Computed values

MACE-MPA-0 (machine-learned potential) predicts that CoSi [P63/mmc] has a ΔE relative to P213 of 258.4 meV per atom.